First-principles data

[PBEsol on r²SCAN geometries] WN [Pm-3m, cubic], Ir_{i} diffusion (remark: not checked against measurements): migration barrier in all three dimensions = 5.41 eV, solution energy at the highest saddle point, relative to bulk Ir = 7.97 eV, true interstitial energy above the ground-state configuration on a host lattice site = 0.75 eV, migration barrier for purely interstitial diffusion, without occupying a host lattice site = 5.66 eV
[TASK] H_i near the SiO2/4H-SiC(1-100) interface, 5.6 Å into the 4H-SiC from interface 2, bonded to 1 C at charge +1, bonded to 4 Si at charge -1 (remark: one site in one model; a metastable level in HSE06; the same calculation in HSE06 missed its lab check): (+1/0) charge transition level above the VBM of 4H-SiC = 2.20 eV, (0/-1) charge transition level above the VBM of 4H-SiC = 0.68 eV